brookite (titania), vanadium replacing titanium
functional: r²SCAN, against HSE06's band edges
defect's donor level, below the conduction-band bottom: 1.48 eV
defect's acceptor level, above the valence-band top: 2.96 eV
defect's deepest level, from the nearer band edge: 1.48 eV

ScAl$_{3}$N$_{4}$ in Cm, $\mathrm{P_{i}}$
functional: r²SCAN, against HSE06's band edges
defect's donor level, below the conduction-band bottom: 2.72 eV
defect's acceptor level, above the valence-band top: 2.85 eV
defect's deepest level, from the nearer band edge: 2.31 eV